Calculated properties

Ca8Pd3Au (P422) by MACE-MPA-0 (machine-learned potential) -> lowest optical phonon at the zone centre (negative if imaginary) 22.61 cm⁻¹